{"compound": "NbFe3", "space_group": "Pm-3m", "method": "r2SCAN", "density of states N(E) averaged over approximately EF ± 0.2 eV [states/eV per atom]": 0.933, "average vF [10⁵ m/s]": 2.325, "spin polarization P close to the Fermi level [%]": -94.69, "highest spin moment of any atom [μ_B]": 2.075}
{"compound": "Zr5Zn", "space_group": "P4/mmm", "method": "r2SCAN", "density of states N(E) averaged over approximately EF ± 0.2 eV [states/eV per atom]": 1.222, "Hill-averaged shear modulus GH [GPa]": 36.16, "polycrystalline Young's modulus (Hill) [GPa]": 96.24, "C11 [GPa]": 141.8, "C12 [GPa]": 54.48, "C13 [GPa]": 87.11}
{"compound": "TaCo2Ni", "space_group": "I-4m2", "system": "+4.5% shear strain between [100] and [001]", "method": "rev-vdW-DF2", "density of states N(E) averaged over approximately EF ± 0.2 eV [states/eV per atom]": 0.862, "average vF [10⁵ m/s]": 2.227, "spin polarization P close to the Fermi level [%]": -48.04, "highest spin moment of any atom [μ_B]": 0.906}
{"compound": "In2NBi", "space_group": "P4/nmm", "method": "HSE06", "density of states N(E) averaged over approximately EF ± 0.2 eV [states/eV per atom]": 0.363}
{"compound": "PbHgSeTe", "space_group": "P4mm", "method": "PBEsol", "remark": "doubtful", "density of states N(E) averaged over approximately EF ± 0.2 eV [states/eV per atom]": 0.404}
{"compound": "Nb3B2", "space_group": "P4/mbm", "system": "+2.4% biaxial strain in the (001) plane, other dimensions held", "method": "r2SCAN", "density of states N(E) averaged over approximately EF ± 0.2 eV [states/eV per atom]": 0.268, "strain energy Es [meV atom⁻¹]": 26.38, "average in-plane stress (tensile positive) [GPa]": 13.39}
{"compound": "RuCoNi2Al6", "space_group": "P3m1", "method": "PBEsol", "density of states N(E) averaged over approximately EF ± 0.2 eV [states/eV per atom]": 0.586, "Hill-averaged shear modulus GH [GPa]": 74.36, "polycrystalline Young's modulus (Hill) [GPa]": 190.7, "C11 [GPa]": 234.9, "C12 [GPa]": 101.3, "C13 [GPa]": 88.72}
{"compound": "ordered In0.5Ga0.5As0.5Sb0.5", "space_group": "P4/mmm", "system": "at 0.5 GPa", "method": "HSE06", "density of states N(E) averaged over approximately EF ± 0.2 eV [states/eV per atom]": 0.445, "average vF [10⁵ m/s]": 9.672}
{"compound": "PdIn", "space_group": "Cmcm", "method": "r2SCAN", "density of states N(E) averaged over approximately EF ± 0.2 eV [states/eV per atom]": 0.330, "Hill-averaged shear modulus GH [GPa]": 18.43, "polycrystalline Young's modulus (Hill) [GPa]": 52.18, "polycrystalline Poisson's ratio ν (Hill average)": 0.416, "polycrystalline longitudinal sound velocity [km s⁻¹]": 3.762, "vt (polycrystal) [km s⁻¹]": 1.428}
{"compound": "L10 TiIr", "system": "-1.6% uniaxial strain along [001]", "method": "HSE06", "density of states N(E) averaged over approximately EF ± 0.2 eV [states/eV per atom]": 0.603, "average vF [10⁵ m/s]": 5.561, "σ (uniaxial, tension positive) [GPa]": -3.863}
{"compound": "Fe2MnNi5", "space_group": "Pmmm", "method": "r2SCAN", "density of states N(E) averaged over approximately EF ± 0.2 eV [states/eV per atom]": 0.615, "spin polarization P close to the Fermi level [%]": -50.79, "highest spin moment of any atom [μ_B]": 3.541}
{"compound": "Pt2Si3", "space_group": "P63/mmc", "system": "+0.5% uniaxial strain along [11-20]", "method": "LDA (VWN)", "density of states N(E) averaged over approximately EF ± 0.2 eV [states/eV per atom]": 0.304}